Relaxed structures from a DFT study of an extra O atom in amorphous TiB2

They can include metastable forms, forms that only their symmetry keeps from distorting, and reference structures, such as a clean host or a free molecule. Many lattices were held, and may come from another functional. Learned potentials proposed many of the starting structures, and made any amorphous part.

A cell of the glass with one added O atom (80 B, 1 O and 40 Ti atoms), relaxed in r2SCAN:
121
Lattice="10.2332 -0.0292 -0.0565 -0.0292 10.4383 -0.17 -0.0571 -0.1663 10.3165" pbc="T T T"
B 0.905 5.513 -0.042
Ti 6.001 6.615 0.095
B 1.424 7.089 0.197
B 5.408 8.727 0.2
B 9.713 9.391 0.218
Ti 7.48 9.315 0.272
B 6.661 4.501 0.39
B 0.72 2.443 0.473
Ti 5.579 2.471 0.485
Ti 8.529 3.209 0.453
B 3.82 1.165 0.686
B 0.355 4.173 0.748
B 7.502 1.031 0.754
Ti 2.81 3.533 0.801
B 3.959 5.712 0.757
Ti 3.519 7.946 0.948
B 5.083 4.578 1.147
B 7.899 5.46 1.087
Ti 9.414 7.031 1.246
B 2.911 0.068 1.514
Ti 9.578 1.005 1.708
B 1.547 1.395 1.793
B 5.821 8.025 1.758
Ti 1.088 9.031 1.87
B 7.276 2.033 2.048
B 9.225 4.634 2.017
Ti 1.892 5.822 2.028
B 9.02 9.345 2.027
B 7.054 6.658 2.112
Ti 5.4 0.004 2.159
B 7.687 0.066 2.276
B 4.586 3.607 2.459
Ti 6.804 4.219 2.621
B 3.248 9.562 2.703
B 8.708 2.951 2.772
Ti 0.805 3.414 2.756
B 5.636 2.275 2.921
B 4.663 8.508 2.94
Ti 4.894 6.09 3.042
Ti 3.314 1.728 3.1
B 10.15 5.537 3.136
B 0.623 7.13 3.111
B 9.575 8.273 3.212
B 3.023 4.06 3.256
B 1.007 1.334 3.549
Ti 7.337 8.502 3.574
B 7.378 6.171 3.768
Ti 2.827 7.634 3.838
B 1.933 9.775 3.926
B 9.734 2.118 3.972
B 9.073 6.652 3.969
Ti 7.477 1.517 4.14
B 0.805 8.466 4.185
B 5.188 1.241 4.251
Ti 9.756 10.267 4.276
B 6.06 10.27 4.491
Ti 8.807 4.323 4.577
B 3.042 5.348 4.554
B 5.008 7.896 4.574
Ti 4.763 3.622 4.715
B 6.451 5.164 4.85
B 6.277 6.9 4.847
Ti 3.97 9.943 4.798
B 9.594 7.971 5.046
B 2.043 0.774 5.094
Ti 0.783 6.137 5.316
B 7.506 10.147 5.253
B 3.802 1.694 5.371
Ti 1.765 3.115 5.412
O 7.254 2.479 5.788
B 8.477 8.927 5.842
B 2.798 6.819 5.908
B 3.94 8.067 5.96
Ti 8.045 6.484 6.143
Ti 1.758 9.008 6.125
B 2.73 5.165 6.288
Ti 4.859 6.03 6.29
B 0.823 0.839 6.412
B -0.035 4.196 6.44
Ti 9.059 2.128 6.548
Ti 6.15 8.609 6.481
Ti 5.905 1.051 6.577
B 9.623 10.237 6.642
B 4.253 2.662 6.708
B 4.003 9.505 6.927
Ti 6.512 3.858 6.967
B 7.943 10.147 6.955
B 1.387 4.728 7.15
B 8.758 4.365 7.223
Ti 2.924 0.952 7.419
B 10.055 5.721 7.495
Ti 9.801 8.077 7.531
B 0.698 10.279 7.751
B 6.411 6.685 7.981
B 0.781 1.569 8.062
Ti 2.085 6.75 8.125
B 4.817 2.107 8.259
Ti 3.394 4.051 8.3
B 3.126 9.004 8.339
B 6.94 9.791 8.326
B 8.183 3.235 8.446
B 1.482 8.936 8.383
B 5.527 5.265 8.475
B 6.701 2.125 8.63
B 7.612 7.736 8.556
Ti 0.257 3.687 8.75
B 6.056 8.313 8.89
Ti 8.958 0.791 9.025
Ti 8.114 5.484 9.058
B 4.35 7.895 9.139
Ti 4.748 10.192 9.145
B 1.911 2.288 9.191
B 6.584 3.773 9.163
B 4.055 6.129 9.279
B -0.028 6.532 9.288
B 3.583 1.871 9.504
B 9.021 7.804 9.546
B 6.798 0.671 9.551
B 0.609 8.259 9.745
Ti 1.612 0.174 10.018
B 2.573 5.682 10.114
